With PBEsol-1/2 on O 2p and Zn 3d, we obtain for orthorhombic Zn₂SrO₃ (Immm, #71) (shells: O 2p Zn 3d) a PBEsol-1/2 direct–fundamental gap difference with corrected O-2p and Zn-3d states of 0.48 eV.